| crystal | case | functional | remark | C_Q(¹⁷O) [MHz] |
|---|---|---|---|---|
| amorphous InGaZnO4 with a low mass density of 4.75 g cm⁻³ | O atom (bonded to 1 In, 1 Ga and 1 Zn; 3.24 Å from the defect) at an O vacancy (charge 0; the missing O was bonded to 2 In and 1 Ga; nearest metals Ga at 1.4 Å, In at 1.7 Å, In at 2.3 Å, Ga at 3.3 Å and Zn at 3.8 Å) | LAK on r2SCAN geometries | such values missed their lab check; a learned potential made the glass | 4.27 |